| formula | space group | system | theory | remark | result |
|---|---|---|---|---|---|
| gas-phase ligand exchange NiCp2 + AlH3 → NiHCp + AlH2Cp | - | - | PW6B95-D3(BJ)//ωB97X-D3(BJ) | not checked against measurements | enthalpy of the transition state at 298 K relative to the separated reactants for step 1 of 2 on the triplet pathway -5.9 kJ/mol |
| CH2CCHCCH(ads) on NiSi(111) with Ni/Si termination | - | - | detailed balance with unit sticking on r2SCAN+rVV10//rev-vdW-DF2 | the same calculation in rev-vdW-DF2 missed its lab check on binding energies | base-10 logarithm of the desorption rate constant in s⁻¹ at 200 °C -30.9; base-10 logarithm of the desorption rate constant in s⁻¹ at 300 °C -22.0; base-10 logarithm of the desorption rate constant in s⁻¹ at 400 °C -15.7 |
| bond scission of adsorbed SiH3SiH2SiH2 that gives SiH3SiH2* and SiH2* on Si-terminated MoSi2(112) with the tetragonal crystal structure | - | - | harmonic transition-state theory on RPBE//rev-vdW-DF2 | - | base-10 logarithm of the forward reaction rate constant in s⁻¹ at 200 °C 5.1; base-10 logarithm of the forward reaction rate constant in s⁻¹ at 300 °C 6.5; base-10 logarithm of the forward reaction rate constant in s⁻¹ at 400 °C 7.4; base-10 logarithm of the per-site reverse rate constant in s⁻¹ at 300 °C and unit coverages 2.8 |
| HfCl4···Si(OH)(OSiH3)3 reactant complex leading to Hf(OSi(OSiH3)3)Cl3 and HCl in the gas phase | - | singlet; second reactant: a molecular model of a lone silanol; surface modeled: silica | ωB97M-V//ωB97X-D3(BJ) | not checked against measurements | relative enthalpy at 298 K (vs. separated reactants) -91.6 kJ/mol |
| cyclo[C(CHCH)CHCHCHCHCH]* → cyclo[C(CHC)CHCHCHCHCH]* + H* on Mo(111) | - | - | optB88-vdW//rev-vdW-DF2 | not checked against measurements | energy of reaction with all species adsorbed separately -0.59 eV |
| gaseous SnF(OH) | - | name: fluoro(hydroxo)tin | binary-encounter-Bethe (BEB) theory on Hartree-Fock orbitals with an ωB97M-V threshold | not checked against measurements | electron-impact total ionization cross section (TICS) at 100 eV 6.04 Å²; electron-impact total ionization cross section (TICS) at 200 eV 5.05 Å²; electron-impact total ionization cross section (TICS) at 500 eV 3.11 Å²; electron-impact total ionization cross section (TICS) at 1000 eV 1.92 Å² |
| Si(100)-(2×1) surface with every surface dimer terminated by one H per atom | - | etch step (*Si)2SiF2 + F(g) → (*Si)SiF3 + *Si• (F• breaking the Si-Si back bond; once the site has reacted with 1 HF), lateral cell area of 1.18 nm² | HSE06-D3(BJ)//r2SCAN+rVV10 | not checked against measurements; the path was followed in a higher electronic state | E(product) − E(separated reactants) -3.80 eV |
| amorphous Al2O3 capacitor with W(110) electrodes and 6.2 excess O atoms per nm² | - | W atom (bonded to 2 O at 2.03 to 2.17 Å and 8 W at 2.62 to 3.20 Å; 4.6 Å from the defect's centre; in the electrode's outer plane) at Cl on O's site (1.8 Å into the amorphous Al2O3 from the electrode's outer plane) in a stack | LAK ΔSCF on r2SCAN geometries | atoms' shifts narrowly missed their lab check; one small model of the interface; the stack has a lower, rebuilt form; includes a wider rearrangement of the stack; atoms move off their sites | XPS binding energy of W 4f7/2 with respect to the Fermi level, calibrated to a single experimental line 31.20 eV; ΔBE of W 4f (reference: mean line inside the electrode, defect absent) 0.00 eV |
| gas-phase reaction Ru(C2H5)Cp(CO) + C6H5OH → RuH(OC6H5)(C2H5)Cp(CO) | - | second reactant: a molecular model of a phenolic hydroxyl; surface modeled: an oxidised carbon mask, or a resist | transition-state theory with Eckart tunneling on ωB97M-V//ωB97X-D3(BJ) | not checked against measurements | log10 of the fraction of collisions leading to reaction at 100 °C (high-pressure limit) -18.4; log10 of the fraction of collisions leading to reaction at 200 °C (high-pressure limit) -15.9; log10 of the fraction of collisions leading to reaction at 300 °C (high-pressure limit) -14.3; log10 of the fraction of collisions leading to reaction at 400 °C (high-pressure limit) -13.2 |
| InGaZnO4 in the amorphous state | - | one He atom, saddle point at the diffusion bottleneck in one simulation cell, ring of 3 Ga + 1 Zn + 4 O, center 1.67 Å from the nearest unperturbed host atom, closest contact d(He–O) = 2.05 Å | r2SCAN+rVV10 | a learned potential made the glass | harmonic vibrational frequency of the guest's highest mode with the glass atoms frozen 790 cm^-1; 2nd highest harmonic normal-mode frequency of the gas species with the glass network fixed 460 cm^-1 |
| gaseous AsCl2(SH)⁻ | - | doublet, anion of: dichloro(sulfanyl)arsine | ωB97X-D3(BJ) | - | distance from the As centre to the nearest ligand Cl atom 2.417 Å; longest As–Cl distance from the central atom to a ligand 2.521 Å; arsenic–sulfur distance 2.225 Å; ∠Cl–As–Cl 176 °; smallest ∠(Cl–As–S) 86 °; max. bond angle Cl-As-S 90 ° |
| H_i in the interfacial region of Si4O5N2 on Si(001) | - | 0.5 Å deep in the Si from interface 2, bonds to 1 N at charge +1 vs. 1 Si at charge -1 | HISS | one site in one model; a metastable level in HSE06; the same calculation in HSE06 missed its lab check | 0/-1 CTL with respect to the VBM of Si 1.01 eV |
| non-crystalline Ga-Zn oxide of metal composition Ga:Zn = 1:5 | - | H on metal at an O vacancy holding two H (charge 0) | DFT-r2SCAN | such values missed their lab check, which had only other elements; a learned potential made the glass; some sites include a lasting rearrangement of the glass | ²H nuclear quadrupole coupling constant C_Q (mean absolute value, 4 sites) 0.074 MHz; ²H nuclear quadrupole coupling constant C_Q (absolute value, minimum over 4 sites) 0.058 MHz; max abs(C_Q) for ²H over 4 sites 0.090 MHz; spread (1 s.d.) in the absolute value of the nuclear quadrupole coupling constant C_Q of ²H among 4 sites 0.016 MHz |
| α-AlF3 | - | Al-site Zr, chemical potentials referenced to the elemental phases | rev-vdW-DF2 with HSE06 band edges | not checked against measurements | formation energy (EF = Eg/2) -0.30 eV; lowest-formation-energy charge state at midgap 1 e |
| single Ni atom on freestanding pristine monolayer 1H-MoSe2 | - | adsorbed state, relaxed | r2SCAN+rVV10 | - | Bader charge on the Ni atom 0.25 e; site-projected moment of Ni (Hirshfeld scheme) 0.00 Bohr magnetons; net magnetic moment (spin) 0 Bohr magnetons; shortest Ni-Se distance 2.21 Å; shortest Ni-Mo distance 2.58 Å |
| orthorhombic Sb2Se3 | Pnma, no. 62 | Sb-site Ga, Wyckoff position 4c, coordinated by 5 Se at an average distance of 2.84 Å | DD-RSH-CAM | a charge may not be stable; a lower state may be missing | (0/-2) CTL above the VBM 1.23 eV; (0/-2) CTL below the CBM 0.17 eV |